Computed values

According to PBEsol on r2SCAN+rVV10 geometries, a ferroelectric Pca2_1 ZrO₂(001) film sandwiched between Mo(110) electrodes under short-circuit conditions (thickness 8 cation planes, bcc Mo matched in-plane to the film, ideal abrupt single-domain model, P measured from the cubic fluorite reference, per outermost cation at the top interface 1/2 O taken out and 1/2 N put in, P directed at the top interface) (remark: not checked against measurements; includes any change in the interface's reconstruction) has an energy change from the stoichiometric interface (relative to O2 and N2 at 0 K, uncorrected) of 1.85 eV per O replaced.